First-principles data

Crystal & Space group & Case & Functional & Result \\
\hline
tetragonal NbVW & No. 107 & - & SevenNet-l3i5 (machine-learned potential) & min. optical phonon freq. at Γ (imag. as negative) 126.6 cm^-1 \\
monoclinic Sn$_{6}$S$_{2}$SeTe$_{3}$ & No. 12 & - & r2SCAN & min. optical phonon freq. at Γ (imag. as negative) -70.81 cm^-1 \\
CdI2-type zirconium ditelluride & - & uniaxial [1$\bar{1}$00] strain of +4.5% & LDA & min. optical phonon freq. at Γ (imag. as negative) 102.9 cm^-1 \\
tetragonal SrPtZnAl$_{2}$ & No. 107 & - & HSEsol & min. optical phonon freq. at Γ (imag. as negative) 90.47 cm^-1 \\
hexagonal lanthana & - & - & PBEsol & min. optical phonon freq. at Γ (imag. as negative) 103.6 cm^-1; κ$_{l}$,avg (300 K) 3.862 W m-1 K-1; basal-plane (⊥ c) lattice thermal conductivity at room temperature 3.961 W m-1 K-1; c-axis lattice thermal conductivity at room temperature 3.664 W m-1 K-1; orientation-averaged phonon thermal conductivity at room temperature for isotopically pure material 3.863 W m-1 K-1 \\
BaSrCu2Si2 & P-3m1 & - & PBEsol & min. optical phonon freq. at Γ (imag. as negative) 70.33 cm^-1; phonon-limited basal-plane resistivity at room temperature 18.96 μΩ cm; ρ$_{ph}$(300 K) along c 181.3 μΩ cm; e-ph coupling constant 0.463; mean free path l$_{e}$ of conduction electrons at room temperature 4.872 nm \\
rhombohedral Bi$_{2}$S$_{2}$Se & No. 166 & uniaxial [1$\bar{1}$00] strain of +1.6% & r2SCAN+D3(BJ) & min. optical phonon freq. at Γ (imag. as negative) 41.46 cm^-1 \\
D022 WNi$_{3}$ & - & - & PBEsol & min. optical phonon freq. at Γ (imag. as negative) 184.0 cm^-1 \\
orthorhombic MnIrPtAu & No. 47 & fixed TiIrPtAu cell & PBEsol & min. optical phonon freq. at Γ (imag. as negative) 91.19 cm^-1 \\
monoclinic SnCO$_{2}$Cl & No. 12 & - & PBEsol & min. optical phonon freq. at Γ (imag. as negative) 41.97 cm^-1; direction-averaged optical dielectric constant 4.395; direction-averaged n(0) 2.096 \\
tetragonal MoPtAl$_{2}$ & No. 123 & biaxial ε$_{∥}$ = -2%, (001) plane & rev-vdW-DF2 & min. optical phonon freq. at Γ (imag. as negative) 112.3 cm^-1 \\
ScZrW4 & F-43m & -2.25% biaxial strain in the (111) plane, other dimensions held & HSE06 & min. optical phonon freq. at Γ (imag. as negative) 140.2 cm^-1 \\
orthorhombic MgCd$_{4}$SSe$_{4}$ & No. 44 & - & r2SCAN & min. optical phonon freq. at Γ (imag. as negative) 35.82 cm^-1; direction-averaged optical dielectric constant 5.815; direction-averaged n(0) 2.411 \\
monoclinic Sr$_{2}$RuHgO$_{6}$ & No. 12 & - & r2SCAN & min. optical phonon freq. at Γ (imag. as negative) -93.32 cm^-1 \\
Sn2Pb3S3Se2 & R-3m & - & r2SCAN & min. optical phonon freq. at Γ (imag. as negative) -42.80 cm^-1 \\
rhombohedral InAl$_{4}$AsSb$_{4}$ & No. 160 & - & PBEsol & min. optical phonon freq. at Γ (imag. as negative) 33.17 cm^-1 \\